Computed values

RPBE//rev-vdW-DF2 gives the dissociation step *CH2C(CH2)CO → *CH2CCH2 + *CO on the (0001) facet of Ru an intrinsic activation energy of the surface step, from the adsorbed reactant of 0.20 eV. optB88-vdW//rev-vdW-DF2 predicts that MoOCl4(a) → MoCl4(a) + O(a) on the Mo(110) surface with a preadsorbed chlorine density of 5.3 atoms/nm² (cell cross-section 1.12 nm^2) (remark: the same calculation in rev-vdW-DF2 missed its lab check on clean surfaces' barriers; the layer rearranges into a higher form than its reference, and a lower one may exist; it may split as it lands; the saddle has no imaginary mode on a rigid slab; the barrier may be too low, as DFT didn't follow the whole path) has an intrinsic activation energy of the surface step, from the adsorbed reactant of 0.45 eV and a reverse barrier referenced to the products adsorbed separately of 1.30 eV. rev-vdW-DF2 gives the reaction Ir(cod)(Cp)* → Ir(cyclo[CCHCHCHCH])(cod)* + H* on Ir(211) (cod: 1,5-cyclooctadiene) (remark: this method missed its lab check) an intrinsic activation energy of the surface step, from the adsorbed reactant of 0.69 eV and an apparent activation barrier, referenced to the gas-phase reactant of -1.49 eV. RPBE//rev-vdW-DF2 predicts that the reaction SiH2CH2CHCH2* → CH2CHCH2* + SiH2* on Co/Si-terminated CoSi2(110) (remark: the barrier may be too low, as DFT didn't follow the whole path; a much lower path may exist) has an intrinsic activation energy of the surface step, from the adsorbed reactant of 1.00 eV. rev-vdW-DF2 predicts that the dissociation step *CCHCO → *CHC + *CO on the (111) facet of Rh (remark: this method missed its lab check) has an intrinsic activation energy of the surface step, from the adsorbed reactant of 0.63 eV. rev-vdW-DF2 gives CHNH* dissociation into HCN* and H* on the Si-terminated C49-TiSi2(021) surface (a < c < b) (remark: this method missed its lab check) an intrinsic activation energy of the surface step, from the adsorbed reactant of 0.81 eV. r2SCAN+rVV10//rev-vdW-DF2 predicts that dissociation of adsorbed AlHI into AlH* and I* on Al-terminated Al3Ti(110) (remark: the same calculation in rev-vdW-DF2 missed its lab check; the top lies below the separated reactants or products) has an intrinsic activation energy of the surface step, from the adsorbed reactant of 0.16 eV. r2SCAN+rVV10//rev-vdW-DF2 predicts that the reaction CH3N(CH2)NH2* → CH3NCH2* + NH2* on Mo/N-terminated β-Mo2N(001) (remark: the same calculation in rev-vdW-DF2 missed its lab check) has an intrinsic activation energy of the surface step, from the adsorbed reactant of 0.38 eV.